{"compound": "rhombohedral Bi2 O4 Pb1", "space_group": "R3̄m, No. 166", "method": "r²SCAN+rVV10", "remark": "without LO-TO splitting", "maximum zone-center phonon frequency (no LO-TO splitting) [cm-1]": 661}